First-principles data

Compound & Symmetry & Case & Functional & Result \\
\hline
Hf$_{5}$ScP$_{6}$ & No. 12 & - & r²SCAN & modulus of elasticity in shear 85.6 GPa; elastic modulus 214 GPa; Poisson coefficient 0.25; calculated density 8.67 g/cc; inverse volume compressibility 143 GPa; universal anisotropy factor A$_{U}$ 1.3 \\
CsHg2VBr8 & P-1 & - & r2SCAN+rVV10 & E$_{hull}$ 45 meV per atom; atomisation energy per atom 2.57 eV atom⁻¹; calculated density 5.16 g/cc; formation energy per atom including spin-orbit coupling -0.981 eV atom⁻¹ \\
Np$_{2}$AgK$_{3}$O$_{9}$ & No. 164 & - & r²SCAN & effective mass of holes in the a–b plane 6.2 m0; hole effective mass along the c axis 3.3 m0 \\
Pd$_{3}$Ca$_{2}$Ge$_{4}$Si & No. 115 & - & r²SCAN & optical reflectivity R at 450 nm 46 %; optical reflectivity R at 550 nm 49 %; optical reflectivity R at 633 nm 53 %; optical reflectivity R at 650 nm 54 % \\
CeKCl$_{5}$ & No. 15 & - & r2SCAN+rVV10 & bulk modulus B$_{0}$ 11 GPa \\
RhK$_{5}$O$_{4}$ & No. 59 & - & r²SCAN & mean Bader charge on potassium atoms 0.80 e; mean Bader charge on rhodium atoms 0.98 e; mean Bader charge on oxygen atoms -1.24 e \\
Sr2RhZn5 & I4mm & - & r²SCAN & hyperbolic spectral bandwidth Δ(ħω) 0.00 eV; average imaginary part of the interband relative permittivity (800–2500 nm) 35 \\
Ba2Ir3PdSn4 & P-4m2 & 193Ir Mössbauer spectrum & r²SCAN & site-averaged isomer shift δ$_{IS}$ (rel. to Ir metal) 0.13 mm/s \\